Benchmark for Mg(ClO4)2·6H2O (Pmn21)

Density
- calculated, r2SCAN+D3: 2.06 g/cm³
- lab: 1.98 g/cm³
- lab: 1.97 g/cm³

Formation energy
- calculated, r2SCAN+D3: -0.909 eV/atom
- lab: -584.5 kcal/mol for Mg(ClO4)2(H2O)6, or -0.874 eV/atom (formation enthalpy, 298 K)
- lab: -2446 kJ/mol for Mg(ClO4)2(H2O)6, or -0.8742 eV/atom (formation enthalpy, 298 K)
- lab: -2444.3 kJ/mol for Mg(ClO4)2(H2O)6, or -0.87357 eV/atom (formation enthalpy, 298 K)